DFT-PBEsol predicts that Co2Ag2CuNi [C2/m, no. 12] has a mean distance d_avg of the 12 nearest atoms from the Ni site of 2.645 angstrom.
DFT-PBEsol gives Co3Cu2Ni [C2/m, no. 12] a mean distance d_avg of the 12 nearest atoms from the Ni site of 2.470 angstrom.
DFT-PBEsol gives Ni2Cu4Al [C2/m, no. 12] a mean distance d_avg of the 12 nearest atoms from the Ni site of 2.518 angstrom.
DFT-PBEsol predicts that Ca2CoNi3 [C2/m, no. 12] has a mean distance d_avg of the 12 nearest atoms from the Ni site of 2.712 angstrom.
DFT-r2SCAN predicts that Ni3PtCu4 [P2/m, no. 10] has a mean distance d_avg of the 12 nearest atoms from the Ni site of 2.551 angstrom.
DFT-r2SCAN predicts that Mn2Au4Ni3 [C2/m, no. 12] has a mean distance d_avg of the 12 nearest atoms from the Ni site of 2.727 angstrom.
DFT-r2SCAN predicts that Zr3Ti2VNi2 [C2, no. 5] has a mean distance d_avg of the 12 nearest atoms from the Ni site of 2.861 angstrom.
DFT-PBEsol predicts that Ru4NiRh3Co6 [Pm] has a mean distance d_avg of the 12 nearest atoms from the Ni site of 2.586 angstrom.
DFT-r2SCAN predicts that Co3Ni2Si5 [C2/m, no. 12] has a mean distance d_avg of the 12 nearest atoms from the Ni site of 2.515 angstrom.
DFT-PBEsol gives Ru3Ni2Co2 [C2/m, no. 12] a mean distance d_avg of the 12 nearest atoms from the Ni site of 2.549 angstrom.